{"compound": "Ti(0001) on top of zircon-type HfSiO4(100)", "method": "r2SCAN+rVV10 with HSE06 band edges", "electron barrier [eV]": 2.29}
{"compound": "LaAlO3/SrTiO3 interface grown on LSAT(001)", "method": "a dielectric-dependent hybrid + SOC", "remark": "this method failed a lab check: barrier for electrons", "electron barrier from the first layer into the second [eV]": -1.738}
{"compound": "crystalline Nb3Mg/ZrO2, with 2 interfacial O atoms per nm²", "method": "r²SCAN", "remark": "a learned potential made the glass; this method failed its lab check", "effective work function [eV]": 3.836}
{"compound": "tetragonal Ba3In2O6(001) on top of orthorhombic SrN6(001)", "method": "r2SCAN+rVV10 with HSE06 band edges", "valence offset (film less substrate) [eV]": 1.24, "conduction offset (film less substrate) [eV]": -1.56}